First-principles data

At the DFT-PBE level, ScNbBO (space group #59) shows a magnetic moment of 0.0 μB per atom.
According to DFT-r2SCAN, Li4Pd3O8 (space group #166) has a magnetic moment of 0.0 μB per atom.
At the DFT-PBE level, HfTaC2 (space group R-3m) shows a magnetic moment of 0.0 μB per atom.
According to r2SCAN+U, Na2Co3Sb2O7 (space group #143) has a magnetic moment of 0.0 μB per atom.
According to DFT-r2SCAN, BaSrMn3As4 (space group #38) has a magnetic moment of 0.0 μB per atom.
At the DFT-r2SCAN level, NiAuO2 (space group #194) shows a magnetic moment of 0.2 μB per atom.
According to DFT-r2SCAN, Li4Sr3Sb4 (space group Immm) has a magnetic moment of 0.0 μB per atom.
At the DFT-r2SCAN level, MgPtAs (space group F-43m) shows a magnetic moment of 0.0 μB per atom.